Computed values

Crystal, Symmetry, Case, Functional, Theoretical band gap [eV], experiment
Pd2AsTe, -, "(11-20)-cut slab, about 8 Å thick, with S for the outermost Te", HSE12s, 0.00, -
Ti2Rh, I4/mmm, "(110) surface, 10.7 Å film", HSE06 hybrid DFT, 0.00, "bulk Ti2Rh (phase not stated): band gap = 0 eV (a metal, no gap)"